DFT results

formula  symmetry  system  theory  remark  surface energy per unit area [J/m²]
Hf$_{6}$In$_{2}$S  Fm$\bar{3}$m, #225  (111) face, 5.3-Å-thick slab  PET-OMAD-S+D3(BJ) (machine-learned potential)  -  2.26
V$_{6}$W$_{5}$Mo  Immm, #71  (001) face, 12.9-Å-thick slab  GGA-PBEsol  -  3.21
PdCu$_{2}$Al  F$\bar{4}$3m, #216  (110) face, 6.3-Å-thick slab  GGA-PBEsol  -  1.62
dicalcium stannate  Pbam, #55  (100) face, 14.3-Å-thick slab  GGA-PBEsol  -  1.62
Sc$_{2}$PdAu  P4/mmm, #123  (110) face, 4.7-Å-thick slab  MACE-MPA-0 (machine-learned potential)  -  0.99
MnPd10  C2/m  (100) surface, 13.4 Å film  SevenNet-l3i5 (machine-learned potential)  -  1.50
tin(II) sulfide  P4/nmm, #129  (001) face, 11.8-Å-thick slab  GGA-PBEsol  -  0.13
Ti$_{6}$Ta$_{2}$Mo  P$\bar{3}$, #147  (0001) face, 8.4-Å-thick slab  HSE06 hybrid DFT  doubtful: it includes the strain energy of another functional's geometry  2.42
Pt$_{2}$PdGe$_{4}$  R$\bar{3}$m, #166  (11$\bar{2}$0) face, 7.9-Å-thick slab  r2SCAN meta-GGA  -  0.98
Au$_{3}$Ag$_{7}$  C2/m, #12  (100) face, 14.4-Å-thick slab  GGA-PBEsol  -  1.25
lead hafnium oxide  C2/m, #12  (110) face, 11.2-Å-thick slab  r2SCAN+rVV10  doubtful: it includes the strain energy of another functional's geometry  0.81
α-ZrSi  Pnma  (110) surface, 5.0 Å film  SG4  doubtful: it includes the strain energy of another functional's geometry  2.16
TaW2Mo  P4mm  (110) surface, 4.5 Å film  SG4  doubtful: it includes the strain energy of another functional's geometry  3.38
SrMg$_{2}$InSn  I4mm, #107  (100) face, 7.0-Å-thick slab  GGA-PBEsol  -  0.85
BaAg$_{2}$Sb$_{2}$  P4/nmm, #129  (110) face, 4.8-Å-thick slab  optB88-vdW  doubtful: it includes the strain energy of another functional's geometry  0.63
InAlNSb  P3m1, #156  (11$\bar{2}$0) face, 7.8-Å-thick slab  PET-OMAD-S (machine-learned potential)  -  0.19